Computed values

BEEF-vdW run on MgCd2HgTe4 in Pm finished: polycrystalline shear wave velocity = 1.488 km s⁻¹, Debye temperature from elastic constants = 149.3 K
PET-MAD-S 1.6 (machine-learned potential) run on Cu2B2STeSe2 in C2 finished: polycrystalline shear wave velocity = 2.935 km s⁻¹, Debye temperature from elastic constants = 376.5 K
PBEsol run on Lu4S3O4 in Amm2 finished: polycrystalline shear wave velocity = 2.446 km s⁻¹, Debye temperature from elastic constants = 326.1 K
PET-OMat-S (machine-learned potential) run on SrMgAuSiGe in C2221 finished: polycrystalline shear wave velocity = 2.492 km s⁻¹, Debye temperature from elastic constants = 295.9 K